{"compound": "orthorhombic lanthanum tantalate", "system": "+3% biaxial strain parallel to (100), zero out-of-plane strain", "method": "HSE06", "lowest optical-branch frequency at the BZ center (negative for an imaginary mode) [cm⁻¹]": 58.88}
{"compound": "tetragonal LaAgZnGa₂", "space_group": "I4̄m2, tetragonal", "method": "PBEsol", "lowest optical-branch frequency at the BZ center (negative for an imaginary mode) [cm⁻¹]": 55.03, "phonon contribution to the basal-plane electrical resistivity at 300 K [μΩ cm]": 16.54, "ρph(300 K) along c [μΩ cm]": 12.33, "total EPC strength λ": 0.358, "mean free path of electrons at 300 K [nm]": 10.02}